First-principles data

Al(111) (clean surface), ordered monolayer of the thiol C11H22S (R-SH → RS* + ½ H2, R = undec-10-enyl), coverage 4.84 molecules nm⁻², 1 per surface cell by r2SCAN+rVV10 on rev-vdW-DF2 geometries (remark: this kind of calculation missed its lab check; such changes were mostly too negative; a thicker slab binds a little more weakly) => change in work function on coating -0.72 eV